[transition-state theory on rev-vdW-DF2//r2SCAN+rVV10 (no better than guessing on published processes)] pair of bare W(110) and, as its reference, amorphous SiO2 with 4.1 OH/nm², initial uptake of HfI4 after the inhibitor acetylacetone (enol) (100 Pa; a full layer wherever it stays), precursor partial pressure 10 Pa (remark: this method missed its lab check on sticking probabilities; first steps on ideal surfaces, not a film's selectivity; one patch of a glass that a learned potential made; the reference surface relaxed to a lower form; the slab has a lower form; this approach missed its lab check on selectivity): log10 uptake rate on W(110) minus log10 uptake rate on SiO2 at 150 °C = -19.8, log10 uptake rate on W(110) minus log10 uptake rate on SiO2 at 250 °C = -17.7